{"formula": "ZrPtGe", "sg": "P6̄2m, No. 189", "xc": "r2SCAN", "modulus of elasticity in shear [GPa]": 51.1, "E [GPa]": 140}